## Mg replacing Ga near the interface of an amorphous Al2O3 layer on amorphous InGaZnO4, 2.3 Å into the amorphous InGaZnO4 from interface 1
TASK results
remark: one site in one model; shallow levels aren't counted; includes a wider rearrangement of the stack
stable charge with the Fermi level at the VBM of amorphous InGaZnO4: 1 e
stable charge with the Fermi level at the CBM of amorphous InGaZnO4: -1 e

## O vacancy with 2 added H near the a-SiO2/a-InGaZnO4 interface (model 2), 5.7 Å into the amorphous SiO2 from interface 1
HSE06 results
remark: one site in one model; shallow levels aren't counted; the passivant doesn't stay bonded at the defect; includes a wider rearrangement of the stack; its depth differs with its charge
stable charge with the Fermi level at the VBM of amorphous InGaZnO4: 4 e
stable charge with the Fermi level at the CBM of amorphous InGaZnO4: 0.00 e